Simulation summary

With SevenNet-l3i5 (machine-learned potential), we obtain for Fe2PtPd (Cmmm) an E_form of -0.19 eV per atom. Calculations on rutile stannic oxide with PBE yield an E_form of -1.64 eV per atom. In experiments on it, the formation enthalpy is -577.63 kJ/mol, or -1.9956 eV/atom (tetragonal, 298 K). Calculations on a (100) slab of cesium rubidium selenide (CsRbSe) (#129) (thickness t = 11.5 Å) with PBEsol yield an ionization potential (IP) of 3.23 eV. Calculations on the (010) surface of Be3Zn3S4Se2 (Cm) (5.6 Å film) with HSE06@PBE yield a computed energy gap of 3.34 eV. With PBEsol, we obtain for intermetallic InSn (110) (#123) (thickness t = 4.7 Å) a density of states within about 0.2 eV of the Fermi energy of 0.715 states/eV per atom. With PBEsol, we obtain for strontium hafnium titanium oxide (Sr₂HfTiO₆) (#87) (remark: doubtful) a lowest zone-centre optic mode frequency (negative when imaginary) of -29.79 cm⁻¹. Calculations on neutral interstitial O in rubidium hexafluoroarsenate(V) (#148) (24-atom host supercell, chemical potentials taken from the elemental phases) with SevenNet-l3i5+D3(BJ) (machine-learned potential) yield a defect formation energy of 2.32 eV. Calculations on RbTiPBr₂ (11-20) (#187) (thickness t = 4.2 Å) with r2SCAN yield a CBM depth below vacuum of 2.89 eV. Calculations on Ge₇Si₅ (#8) with rSCAN yield a computed width of the largest electronic gap close to EF of 0.417 eV and a computed gap between the highest occupied and lowest unoccupied levels of 0.417 eV. Calculations on Sc substituting for Nb in niobium tantalum oxide (NbTa₃O₈) (#123) (1/4 substitution) with r2SCAN yield a substitution energy of -4.55 eV. Calculations on tantalum gold antimonide (Ta₆AuSb) (#200) with SevenNet-0 (machine-learned potential) yield a V/N of 18.5 Å^3/atom. Calculations on HfZrSe3Te (Pm) with PBEsol (remark: doubtful: it includes the strain energy of another functional's geometry) yield an E_form of -1.21 eV per atom. With optB88-vdW, we obtain for As substituting for S (site 3 of 7) in Sn₄S₇Se (#8) (with 7.14% arsenic) a M_tot per cell of 1 μ_B and a maximum site-projected spin moment of 0.419 μ_B. Calculations on intermetallic Li₂LuIn (#225) with revPBE yield a density of states within about 0.4 eV of the Fermi energy of 0.239 states/eV per atom. With HSE06, we obtain for Au substituting for Cd (site 2 of 2) in cadmium magnesium zinc telluride (Cd₂MgZnTe₄) (#82) (1/8 substitution) a computed width of the largest electronic gap close to EF of 1.355 eV, a computed gap between the highest occupied and lowest unoccupied levels of 0.159 eV and a maximum site-projected spin moment of 0.146 μ_B. With PBE, we obtain for a (100)-cut slab of yttrium scandium nitride (YScN₂) (slab thickness ca. 8 Å, Miller indices {110} in the underlying cubic lattice, In substitution at the outermost Y positions) a density of states within about 0.2 eV of the Fermi energy of 0.209 states/eV per atom. Calculations on manganese(II) pyrovanadate (#12) with r2SCAN yield a bulk modulus B0 of 116 GPa. With PBEsol, we obtain for a freestanding sheet of Sb₂SeTe₂ an ionization potential (IP) of 4.95 eV. Calculations on a (100) slab of indium aluminum phosphide (In₃Al₂P₅) (#119) (thickness t = 6.1 Å) with PBEsol yield an average distance from each atom to its closest neighbor of 2.443 Å, a film thickness measured between the outermost atomic centers of 4.618 Å and a shortest nearest-neighbor distance of 2.357 Å. Calculations on Ge₂SiN₄ (#6) with PBEsol yield a V/N of 11.7 Å^3/atom. Calculations on a neutral vacancy on the S sublattice (site 1 of 3) in Cu₂SSe (#156) (36-atom host supercell, chemical potentials taken from the elemental phases) with LDA (remark: doubtful: it includes the strain energy of another functional's geometry) yield a defect formation energy of 1.54 eV. Calculations on palladium (#63) with PBEsol yield a Drude plasma energy ħω_p averaged over directions of 6.616 eV and an orientationally averaged ρλ figure of merit of 4.107 10⁻¹⁶ Ω m². In the lab, Pd (Fm-3m) shows a plasma energy of 6.5 eV (crystalline, Drude range up to 0.16 eV, damping 0.16 eV, optical). With PBEsol, we obtain for the (110) surface of zinc-blende SiGe (F-43m) (5.9 Å film, hydrogen-capped) a CBM depth below vacuum of 3.25 eV. Calculations on Te substituting for Se in rock-salt YSe (Fm-3m) (1 in 16) with PBEsol yield a density of states within about 0.4 eV of the Fermi energy of 0.513 states/eV per atom. Calculations on WSiC₂ (#160) with PBEsol yield a bulk modulus B0 of 234 GPa. Calculations on WMoSe₃Te (#12) with SevenNet-l3i5+D3(BJ) (machine-learned potential) (remark: without LO-TO splitting) yield a highest-frequency Γ mode without LO–TO splitting of 320 cm⁻¹. With PBEsol, we obtain for Ti₂SeS (#44) a density of states within about 0.4 eV of the Fermi energy of 0.335 states/eV per atom. With r2SCAN, we obtain for Si₂CGe (11-20) (#160) (thickness t = 6.8 Å) a density of states within about 0.2 eV of the Fermi energy of 0.162 states/eV per atom. With LDA, we obtain for indium(III) nitride (110) (#216) (thickness t = 14.1 Å) a computed energy gap of 0.30 eV. As measured, bulk InN (zincblende, F-43m) has a band gap of 0.61 eV (direct). With LDA, we obtain for magnesium tetrahydroaluminate (#164) a computed energy gap of 4.10 eV. With LDA (VWN), we obtain for MoSeTe (#186) a harmonic average of the effective mass of holes over crystal directions of 1.178 mₑ. With r2SCAN, we obtain for a (0001) film of Mn3Sn (about 8 Å thick) a net spin moment of 2.39 μ_B/atom.